Q: What does HSE06 on r2SCAN geometries give for an In atom (bonded to 5 O and 1 H; to 6 O without the defect; 2.13 Å from the defect) at an O vacancy holding one H (charge +1; as H on metal; the missing O was bonded to 3 In; nearest metals In at 2.1 Å, In at 2.1 Å, In at 2.2 Å, Zn at 2.9 Å and Ga at 3.4 Å) in amorphous InGaZnO4 (cooled at 3 K/ps) (remark: such values missed their lab check, which had only other elements; a learned potential made the glass)?
A: The quadrupole coupling constant C_Q of ¹¹⁵In is 150 MHz.